Co substituting for Al at the Σ5 (310)[001] symmetric tilt grain boundary in θ-CuAl2, 1 solute atom per 0.91 nm² | RPBE (remark: not checked against measurements) | energy of the solute at its most stable segregation site minus that on a substitutional site in bulk CuAl2: -1.02 eV